Within SOGGA, substitutional W on the Nb site in intermetallic Ti2NbRuAl4 (space group Pmmm) (sublattice concentration 1/4) (remark: doubtful: it includes the strain energy of another functional's geometry) is found to have a substitution energy of 0.70 eV.
Within DFT (r2SCAN), substitutional Ga on the Al site in intermetallic Ti2Cu3Al (space group P63/mmc) (sublattice concentration 1/6) is found to have a substitution energy of -0.01 eV.